Calculations on the (01-12) facet of sodium vanadium oxide NaVO3 (R3c, no. 161) with r2SCAN+rVV10 yield a surface energy per unit area of 0.75 J/m2.
With vdW-DF3-opt2, we obtain for AsGa3Se2SiTe (P3m1, no. 156) a volume per atom of 25.4 Å³ per atom.
With r2SCAN+rVV10, we obtain for BaZrCl6 (R-3) a compression modulus of 19 GPa.
With DFT (PBEsol), we obtain for the (001) facet of scandium molybdenum technetium carbide Sc5MoTcC7 (Amm2, no. 38) a surface energy per unit area of 2.09 J/m2.
With phonons alone in r2SCAN, at 300 K, we obtain for La3Cu2O4Se2 (I4/mmm) (spin-orbit: if heavy) a r2SCAN electron-phonon resistivity at 300 K, SOC-corrected where applicable of 108.24 μΩ·cm and an electron mean free path λ at 300 K (r2SCAN, with any SOC correction) of 4.0 nm.
Calculations on BH2NO (P1, no. 1) with DFT (r2SCAN) yield a ρ of 1.79 g cm⁻³, a ΔE vs. competing phases of 33 meV/atom and an E_coh per atom of 4.91 eV atom⁻¹.
Calculations on I2Mg3Te2 (Pmn2_1, no. 31) with r2SCAN+rVV10 yield an enthalpy of formation of -0.99 eV atom⁻¹.
Calculations on the platinum gallium telluride PtGa2Te2 (R-3m, no. 166) with DFT (r2SCAN) yield a volume per atom of 24.8 Å³ per atom.
With r2SCAN+rVV10, we obtain for the (100) surface of GeIr2S3 (P21) a surface energy per unit area of 1.17 J/m2.
With hybrid DFT (HSE06), we obtain for Be2SnP2Se (I-4m2) a smallest vertical energy difference, up to 5 eV, between the electron band and the next band near the conduction band edge in HSE06 of 0.36 eV.
With DFT (r2SCAN), we obtain for Hg2P4SiSn (I-4, no. 82) a r2SCAN phonon thermal conductivity in the a direction at 300 K from Boltzmann transport theory of 1.99 W/mK, a b-axis lattice thermal conductivity at 300 K from the Boltzmann transport equation with r2SCAN of 1.99 W/mK, a lattice thermal conductivity κL in the c direction at 300 K from the phonon BTE with the r2SCAN functional of 1.70 W/mK, a phonon MFP at 50% of cumulative κL at 300 K from the Boltzmann transport equation with r2SCAN of 79.3 nm, a lattice contribution to the thermal conductivity at 300 K (directional average, single isotope per element, r2SCAN + BTE) of 1.92 W/mK and a r2SCAN BTE 4ph share of heat-carrying phonon scattering at T = 300 K of 28.7 %.
Calculations on Hf24N23 (P31m) with DFT (r2SCAN) yield an enthalpy of formation of -1.85 eV atom⁻¹.
Calculations on ordered TlSe0.5S0.5(100) surface (Fmmm, no. 69) with r2SCAN+rVV10 (remark: may be polar) yield a surface energy per unit area of 0.62 J/m2.
Calculations on the platinum telluride PtTe6 (R-3, no. 148) with r2SCAN+rVV10, from the Fermi surface yield an average plasma frequency ωp of 5.60 eV.
Calculations on the calcium gallium nitride CaGa2N2 (R-3m, no. 166) (temperature: 300) with Boltzmann equation in PBEsol yield an average lattice thermal conductivity at 300 K from the Boltzmann transport equation (PBEsol) of 21.25 W/mK, a phonon thermal conductivity κph in the direction where it is lowest, from the Boltzmann equation with the PBEsol functional at 300 K of 19.14 W/mK, a ratio of κph in the most conductive direction to that in the least conductive (300 K, Boltzmann equation, PBEsol) of 1.17, an average fractional linewidth Γ/ω at T = 300 K from the phonon BTE with PBEsol force constants of 1.26 % and a relative contribution of phonon coherences to the lattice thermal conductivity at 300 K (BTE, PBEsol) of 0.81 %.
Calculations on Be3N10Si5Zn2 (Pna2_1, no. 33) with hybrid DFT (HSE06) yield an enthalpy of formation of -1.10 eV atom⁻¹.